SevenNet-l3i5 (machine-learned potential) gives a phosphorus dopant on an oxygen site (PO) (site 5 of 8) in MgCdZn₆O₈ (space group Pm) (1/16 substitution) a substitutional energy of 3.97 eV.
MACE-MPA-0 (machine-learned potential) gives Ag substituting for Ta in TaSi2 (space group P3112) (1 in 9) a substitutional energy of 3.54 eV.
SCAN+rVV10 gives a barium dopant on a strontium site (BaSr) (14-fold site) in Sr₃Pd (space group Cmcm) (1/18 substitution) (remark: doubtful: it includes the strain energy of another functional's geometry) a substitutional energy of 0.07 eV.
r²SCAN gives a zinc dopant on a copper site (ZnCu) (site 1 of 4) in Cu₉Sn₂Sb (space group C2/m) (1/36 substitution) a substitutional energy of 0.23 eV.